When ZrNb7 (R-3m) is calculated with r²SCAN, the crystallographic density D_x is 8.29 g/cm3, the decomposition energy ΔE_d (compound minus competing phases) is 46 meV atom⁻¹, the cohesive energy (E_coh) is 6.29 eV/atom and the DOS at the Fermi level is 1.56 per eV per atom.